First-principles data

Formula; Space group; Method; Result
CaLaAuSe₃; Cmcm; r2SCAN+rVV10 shifted to the HSE06 gap; "calculated onset energy in excess of the band gap Eg 0.18 eV; photon energy at which the direct absorption coefficient reaches 10 μm⁻¹ 2.84 eV; α_dir(589 nm) 1.1 per μm; ideal solar cell efficiency for a 0.5 μm thick absorber with direct absorption only 20.2 %"
Mo2RuB2; Pnnm; r2SCAN; "bare plasma frequency ωpl 3.55 eV; Fermi velocity vF (rms) 2.83 ×10⁵ m/s; ρ0 × λ 12.4 ×10⁻¹⁶ Ω m²; min. plasma freq. 2.86 eV; max. plasma freq. 4.08 eV; electrical resistivity times electron mean free path (ρ·λ) for transport along the best axis 8.92 ×10⁻¹⁶ Ω m²"